Formula  Case  Functional  Electron affinity [eV]
CaBi2F8  (100) film, about 8 Å thick (on the ordered crystal's own axes)  HISS  3.53